First-principles data

| Compound | Symmetry | System | Functional | Remark | Result |
|---|---|---|---|---|---|
| hydroxylated monoclinic ZrO₂ (1̄11) surface with a bridging OH density of 4.5 nm⁻² | - | MoCl5 adsorbed on a full inhibitor layer of acetylacetone (enol) (bound by Hacac + OH* → C5H7O2* + H2O; 3.0 per nm²), less one molecule per cell,, surface cell area 1.33 nm², p = 10 Pa | transition-state theory on rev-vdW-DF2//r2SCAN+rVV10 | not checked against measurements; the reference layer relaxed to a lower form; with estimated vibrations | log10 of the fractional coverage of physisorbed or chemisorbed intact molecules in equilibrium with the gas at 400 °C, not counting reactions -8.6 |
| gaseous TaF5(NMe3)⁺ | - | doublet, in loosely held pieces, cation of: pentafluoro(trimethylamine)tantalum | ωB97X-D3(BJ) | - | Hirshfeld partial charge on tantalum 1.06 e; Hirshfeld q_min(F) -0.25 e; most positive F net atomic charge by Hirshfeld partitioning -0.18 e; Hirshfeld ρs(Ta) 0.00; Hirshfeld atomic spin population of each F 0.00 |
| Ru | P63/mmc | Al on Ru's site at the I2 stacking fault on (0001) | PBEsol on r2SCAN geometries | not checked against measurements; the reference site may not be converged | ΔE_seg (site adjacent to the fault plane, nearest position, negative = segregation favored) -0.413 eV |
| Pd(acac)2 adsorbed on hydroxylated α-Al₂O₃(0001), with 15.3 bridging OH per nm² | - | associative (non-dissociative) adsorption at 0.73 nm⁻² | r2SCAN+rVV10 | - | smallest H-acceptor separation among surface-donated O-H···O hydrogen bonds 2.17 Å; largest-magnitude change in Pd-O bond length on adsorption (signed) 0.019 Å; largest-magnitude change in C-O bond length on adsorption (signed) 0.011 Å; largest-magnitude change in C-H bond length on adsorption (signed) 0.010 Å |
| polar o-HfO₂ with 6.25% of the cations replaced by Al, placed by filling adjacent cation planes normal to its b axis in turn, and 1.56% of the O sites vacant for compensation | - | zero stress, Hf₃₀Al₂O₆₃ supercell, homogeneous switching with the polar and spacer layers exchanging roles | PBEsol | the same calculation in r2SCAN+rVV10 missed its lab check; another path to the same state is lower; real films switch at far lower fields | intrinsic coercive field for forward switching, from the steepest slope of the energy path 13.2 MV/cm; intrinsic Ec from the steepest slope of the path (backward) 11.0 MV/cm |
| amorphous Si₂N₂O (1.7 NH₂/nm², 3.4 OH/nm², 3.4 NH/nm²) | - | Mo(CO)6 adsorbed, surface cell area 1.18 nm² | transition-state theory on optB88-vdW//r2SCAN+rVV10 | not checked against measurements; one patch of a glass that a learned potential made; the slab has a lower form | Arrhenius activation energy of molecular desorption at 250 °C 0.63 eV; log10[k_des,mol (s⁻¹)] at 150 °C 9.4; log10[k_des,mol (s⁻¹)] at 250 °C 10.8; log10[k_des,mol (s⁻¹)] at 350 °C 11.8; log10[k_des,mol (s⁻¹)] at 450 °C 12.5 |
| Co at the Σ27 (115)[1-10] symmetric tilt grain boundary in fcc Cu | - | substitutional (Cu replaced), solute loading 1.0 atoms per nm² | r2SCAN | may depend on the cell's size; the solute's site lies off the boundary plane | minimum Co-Cu distance 2.53 Å; grain boundary expansion relative to the clean boundary, measured along the boundary normal 0.00 Å |
| bare TiN(100) | - | reaction InMe3 → InMe2* + Me* (InMe3 = trimethylindium), 1.16 nm² cell | optB88-vdW//r2SCAN+rVV10 | not checked against measurements | ΔE_rxn (separated reactants → adsorbed products, surface annealed) -1.05 eV |
| Si0.5Ge0.5(100), with OH on each dimer's Si and H on its Ge, on alternate sides of the row | - | O atom (in CO2; bonded to C; accepting an H bond from O) of reacted CO2 (inserted into a surface Ge-Si bond), coverage 0.82 per nm² | r2SCAN+rVV10 | one random arrangement of the alloy; other products may be lower | internuclear distance of the oxygen-carbon bond 1.21 Å; H···A hydrogen-bond length (accepted from O) 2.15 Å; vertical distance above the highest heavy atom of the adsorbate-free surface 0.5 Å |
| amorphous SiO₂ with a methylated surface, used as a model of SiOCH, having 2.8 Si-CH₃ and 1.4 OH per square nanometer | - | reaction OctPO3H2 → C8H18O3P* + H* (by O-H scission, opening one of the surface's Si-O bonds; OctPO3H2 = octylphosphonic acid), surface cell area 2.90 nm², p = 10 Pa | transition-state theory on ωB97M-V//r2SCAN+rVV10 | r2SCAN+rVV10 missed its lab check on sticking probabilities; one patch of a glass that a learned potential made; the slab may have a lower form; with estimated vibrations | log10 of the first-order rate constant for reaction of the adsorbed species, in s⁻¹, at 250 °C -2.0 |
| reaction Rh(acac)(cod)* → Rh(cyclo[CCH2CH2CHCHCH2CH2CH])(acac)* + H* on Rh(211) | - | acac: acetylacetonate, cod: 1,5-cyclooctadiene | optB88-vdW//rev-vdW-DF2 | this method puts whole depositions too far uphill | energy of reaction with all species adsorbed separately -0.76 eV |
| amorphous indium-zinc oxide (1:2 In:Zn) | - | Zn atom (bonded to 5 O at 2.00 to 2.12 Å), no defects, quench #2 | HSE06 on r2SCAN geometries | such values missed their lab check; a learned potential made the glass | zinc-67 quadrupolar coupling C_Q -7.6 MHz |